DFT results

We ran r2SCAN+rVV10 on one He atom in densified a-SiO₂ (at one cell's bottleneck, in a ring of 10 Si and 10 O atoms, centred 1.9 Å from the nearest atom of the undisturbed glass, closest contact He to O 2.16 Å) (remark: the glass is a bond-switching model) and found that its hop distance over the barrier is 3.2 Å, its maximum net host-atom displacement Δr_max for the jump is 0.1 Å, its migration energy E_m for that individual jump from its shallower side, computed with coarser settings is 0.27 eV and its activation energy for that single hop out of the deeper well (coarser computational settings) is 0.34 eV.
When the reaction MoO2Cl2 → MoO2Cl* + Cl* on Ru(0001) with a (2×2) overlayer of 0.25 ML O in hcp hollow sites (1.01 nm² cell, gas at 10 Pa) is calculated with transition-state theory on optB88-vdW//r2SCAN+rVV10 (remark: r2SCAN+rVV10 missed its lab check on sticking probabilities; an upper limit; no saddle was found), the log10(r_net / s⁻¹) per site at 150 °C, competing reactions neglected is 4.3, the log10(r_net / s⁻¹) per site at 250 °C, competing reactions neglected is 4.2, the log10(r_net / s⁻¹) per site at 350 °C, competing reactions neglected is 4.2 and the log10(r_net / s⁻¹) per site at 450 °C, competing reactions neglected is 3.9.
We ran r²SCAN on an O atom (neighbours Ga at 2.04 Å (which has 5 O), In at 2.08 Å (5 O), Zn at 2.17 Å (5 O), In at 2.21 Å (5 O); 3.84 Å from the defect) at an O vacancy holding one H (charge +1; as H on metal; the missing O was bonded to 2 In and 1 Ga; nearest metals Ga at 1.9 Å, In at 2.3 Å, In at 2.6 Å, Zn at 2.8 Å and In at 3.1 Å) in non-crystalline InGaZnO₄ formed by cooling at 270 kelvin per picosecond (remark: such values missed their lab check; a learned potential made the glass) and found that its ¹⁷O quadrupolar coupling constant C_Q is -2.11 MHz and its asymmetry parameter η of the electric field gradient tensor is 0.79.
We ran r²SCAN on a complex of a magnesium-on-zinc substitution and a magnesium-on-zinc substitution in zincite (zinc oxide) (charge 0) and found that its Q_Zn (Bader, single atom at r = 4.0 Å from the defect centre) is 1.27 e and its average net Bader charge of 2 zinc atoms at a distance of 4.6 Å from the defect centre is 1.27 e.
We ran r²SCAN on hafnium oxide (P2₁/c, No. 14) (baddeleyite structure, axes a < b < c, β = 100°, in compression along [100], other stresses relaxed) and found that its separation of the hafnium–oxygen neighbours most extended by the load at 0% applied compressive strain is 2.136 Å, its separation of the hafnium–oxygen neighbours most extended by the load at 0.8% applied compressive strain is 2.142 Å, its separation of the hafnium–oxygen neighbours most extended by the load at 2% applied compressive strain is 2.152 Å, its separation of the hafnium–oxygen neighbours most extended by the load at 4% applied compressive strain is 2.171 Å, its separation of the hafnium–oxygen neighbours most extended by the load at 6% applied compressive strain is 2.192 Å and its separation of the hafnium–oxygen neighbours most extended by the load at 8% applied compressive strain is 2.215 Å.
We ran RPA@PBEsol//r2SCAN+rVV10 on Mo(CO)6 adsorbed on bare cubic TaN(100), distorted (coverage 0.65 per nm², intact) (remark: not checked against measurements; the program warned about an electronic state; the thin slab distorts; the surface is metastable, as it has a lower form) and found that its adsorption energy E_ads (negative = exothermic) is -2.33 eV.
When SiMe3(OMe) adsorbed on Si(100)-(2×1), with one Cl on each dimer atom (coverage 0.85 per nm², intact) is calculated with RPBE-D3//r2SCAN+rVV10 (remark: not checked against measurements), the adsorption energy E_ads (negative = exothermic) is -0.34 eV.
We ran harmonic transition-state theory on RPBE//rev-vdW-DF2 on the reaction CH3CCHC(CH2)O* + O* → CH3CCHC(CH)O* + OH* on Mo(321) and found that its 200 °C forward rate constant per site at unit coverages, log10(k/s⁻¹) is -3.8, its 300 °C forward rate constant per site at unit coverages, log10(k/s⁻¹) is -0.9, its 400 °C forward rate constant per site at unit coverages, log10(k/s⁻¹) is 1.1 and its log₁₀(k_−1/s⁻¹), reverse step, per site with θ = 1 for each reacting adsorbate, T = 300 °C is 3.5.